DFT results

Q: What does rev-vdW-DF2 give for the reaction Ti(N(CH3)2)4* → Ti(CH3NCH2)(N(CH3)2)3* + H* on Si-terminated C54-TiSi2(111) precovered with 8.8 Si per nm² (1.82 nm² cell) (remark: the barrier may be far too high, as the path may not begin at the reactant's lowest pose; the search may have missed a lower arrangement of the layer)?
A: The C-H distance in the transition state (breaking bond) is 1.57 Å, the magnitude of the transition state's imaginary frequency (rigid slab) is 420 cm-1, the net Bader charge on the adsorbate in the transition state is 0.04 e and the zero-point correction to the forward barrier is -0.17 eV.

Q: What does rev-vdW-DF2 give for surface decomposition of CH3* to CH2* + H* on the Al termination of RuAl(100)?
A: The C-H distance in the transition state (breaking bond) is 1.45 Å, the magnitude of the transition state's imaginary frequency (rigid slab) is 1394 cm-1, the net Bader charge on the adsorbate in the transition state is -1.24 e and the zero-point correction to the forward barrier is -0.17 eV.

Q: What does rev-vdW-DF2 give for the reaction Ru(tmm)(CO)3* → Ru(CH2C(CH)CH2)(CO)3* + H* on Ru(0001) precovered with 1.9 tmm per nm² (1.59 nm² cell, tmm: trimethylenemethane)?
A: The C-H distance in the transition state (breaking bond) is 1.63 Å, the magnitude of the transition state's imaginary frequency (rigid slab) is 810 cm-1, the net Bader charge on the adsorbate in the transition state is -1.11 e and the zero-point correction to the forward barrier is -0.12 eV.

Task: estimate the rev-vdW-DF2 result for the elementary step CH3CHCH3* → CH3CCH3* + H* at the N/Ti-terminated (100) surface of TiN.
Answer: C-H distance in the transition state (breaking bond) 2.29 Å, magnitude of the transition state's imaginary frequency (rigid slab) 290 cm-1, net Bader charge on the adsorbate in the transition state -0.78 e and zero-point correction to the forward barrier -0.20 eV